formation of Ga(C2H4)(C2H5)2 and CHF3 from Ga(C2H5)3 and CF3 via gas-phase abstraction; ωB97X-D3(BJ); net atomic charge of Ga in the first product by Hirshfeld partitioning: 0.42 e; r_C–H (new bond in product 2): 1.10 Å; C-H Mayer BO (bond formed, product 2): 0.99; Hirshfeld charge on C in the second product: 0.21 e